- gaseous TeCl(NCO), name: chloro(isocyanato)tellurium: ωB97X-D3(BJ) Hirshfeld charge q(Te) 0.35 e, Hirshfeld charge q(Cl) -0.13 e, Hirshfeld charge on the isocyanato ligand -0.22 e
- gaseous Te(CF3)2⁻, doublet, anion of: bis(trifluoromethyl)tellurium: ωB97X-D3(BJ) Hirshfeld charge q(Te) -0.24 e, Hirshfeld charge on each trifluoromethyl ligand -0.38 e, unpaired spin population on tellurium from Hirshfeld analysis 0.50, Hirshfeld spin population on each trifluoromethyl ligand 0.25